DFT results

Crystal  Symmetry  System  Theory  Result  expt.
alpha-quartz SiO2  P3_121  -  the RPA on formation and cohesion (on r²SCAN's orbitals)  formation energy by the RPA -3.06 eV per atom; cohesive energy by the RPA 6.18 eV per atom  formation enthalpy = -910.94 kJ/mol (alpha, 298 K), cohesive energy = 1857 kJ/mol, or 6.416 eV per atom (α-quartz, 298 K, atomisation enthalpy at 25 °C)
CrBi3As (chromium bismuth arsenide)  P4/nmm  -  r²SCAN+rVV10  volume 26 Å³/atom  -
Ru3Te5 (ruthenium telluride)  Cmc2_1  -  r²SCAN+rVV10  volume 22 Å³/atom  -
Ni2VGa  Fm-3m  (111) surface, no spin  r2SCAN  surface energy 2.1 J/m2  -